Simulation summary

With ωB97M-V//ωB97X-D3(BJ), we obtain for gaseous CH2Br⁻ (anion of: bromomethyl radical) a lowest-energy spin multiplicity of 1.